| crystal | symmetry | case | lab value | functional | remark | result |
|---|---|---|---|---|---|---|
| alpha-manganese monoarsenide | P6$_3$/mmc | - | ordered moment = 3.4 μB (NiAs type, for Mn) | DFT-LDA | - | density of states within about 0.2 eV of the Fermi level 0.817 states/eV per atom; mean Fermi velocity 3.010 10⁵ m/s; spin polarisation near the Fermi level -16.86 %; largest spin moment on one atom 2.584 μB |
| Rh$_2$ZnGe$_3$ | Fmm2 | fixed Rh$_2$CdGe$_3$ cell | - | LAK | - | density of states within about 0.2 eV of the Fermi level 0.425 states/eV per atom |
| Hf$_2$SiGe | C2/m | fixed Ti$_2$SiGe cell | - | GGA-PBEsol | - | density of states within about 0.2 eV of the Fermi level 0.280 states/eV per atom; mean Fermi velocity 6.098 10⁵ m/s |
| CuZnNI | R3m | - | - | DFT-LDA | - | density of states within about 0.2 eV of the Fermi level 0.849 states/eV per atom; mean Fermi velocity 2.732 10⁵ m/s |
| HfNbC$_2$ | R$\bar{3}$m | - | - | GGA-PBEsol | - | density of states within about 0.2 eV of the Fermi level 0.316 states/eV per atom; mean Fermi velocity 6.405 10⁵ m/s |
| BaAl$_4$ | I4/mmm | +1.5% strain applied along the [001] axis | - | GGA-PBEsol | - | density of states within about 0.2 eV of the Fermi level 0.268 states/eV per atom; energy relative to the unstrained cell 1.400 meV/atom; uniaxial stress, positive in tension 1.361 GPa |
| V$_6$FeAu | Pm$\bar{3}$ | - | - | RPBE | - | density of states within about 0.2 eV of the Fermi level 0.990 states/eV per atom |
| MoNb2CN2 | P3m1 | - | - | SCAN | - | density of states within about 0.2 eV of the Fermi level 0.511 states/eV per atom |
| Cu$_6$GaGe | Pmm2 | fixed Cu$_6$GaSn cell | - | GGA-PBEsol | - | density of states within about 0.2 eV of the Fermi level 0.295 states/eV per atom |
| GeIn$_2$S$_2$Te$_2$ | - | free-standing 2D crystal | - | rSCAN | - | density of states within about 0.2 eV of the Fermi level 0.215 states/eV per atom |
| HfZr$_2$N$_3$ | P$\bar{3}$m1 | - | - | PW91 | - | density of states within about 0.2 eV of the Fermi level 0.303 states/eV per atom |
| HfZrCN | P4/mmm | 4.5 GPa | - | r²SCAN | - | density of states within about 0.2 eV of the Fermi level 0.219 states/eV per atom; mean Fermi velocity 9.123 10⁵ m/s |
| TaSnO$_4$ | Cmmm | 3 GPa | - | AM05 | - | density of states within about 0.2 eV of the Fermi level 0.282 states/eV per atom |
| Cu$_2$ZrP$_2$ | P$\bar{3}$m1 | - | - | GGA-PBEsol | - | density of states within about 0.2 eV of the Fermi level 0.143 states/eV per atom |
| Cs$_2$SnSiO$_4$ | P$\bar{3}$m1 | - | - | PW91 | - | density of states within about 0.2 eV of the Fermi level 0.391 states/eV per atom |
| Ge$_2$Ga$_2$Te$_5$ | P$\bar{3}$m1 | +3% biaxial strain parallel to (0001), zero out-of-plane strain | - | GGA-PBEsol | doubtful | density of states within about 0.2 eV of the Fermi level 0.379 states/eV per atom |